Computed values

β-ZrF4(100) with one added ZrF4 unit, ligand transfer F* + SOCl2 → Cl* + SOFCl, which hands Cl to the added Zr atom (originally bonded to 6 F), 1.54 nm² cell
functional: r2SCAN+rVV10
Cl-Zr separation at the saddle point (bond formed in the reaction): 2.44 angstrom
S-F separation at the saddle point (bond formed in the reaction): 2.17 angstrom
interatomic S-Cl distance in the activated complex (bond cleaved by the reaction): 3.16 angstrom
interatomic F-Zr distance in the activated complex (bond cleaved by the reaction): 2.04 angstrom
lower bound on the imaginary-mode wavenumber of the transition state: 175 cm-1